Calculated properties

zero-bias junction of w-Ga$_{0.67}$Sc$_{0.33}$N(0001) with Al-terminated IrAl(001) on both sides, 8 cation planes thick, ordered alloy with zigzag chains of the rarer cation, CsCl-type IrAl strained to fit the film, abrupt single-domain model, at the interface that the polarization points toward | r²SCAN+rVV10 (remark: not checked against measurements) | areal density of Ga(film)–Al(electrode) contacts: 7.0 per nm² | minimum d(Ga–Al) across the interface (film Ga, electrode Al): 2.58 Å | average length of interfacial contacts between Ga atoms of the film and Al atoms of the electrode: 2.66 Å | areal density of Sc(film)–Al(electrode) contacts: 4.7 per nm² | minimum d(Sc–Al) across the interface (film Sc, electrode Al): 2.96 Å | average length of interfacial contacts between Sc atoms of the film and Al atoms of the electrode: 3.13 Å